Simulation summary

Task: estimate the r²SCAN+rVV10 result for InW3Te3 [P6_3/m].
Answer: volume 26 Å^3/atom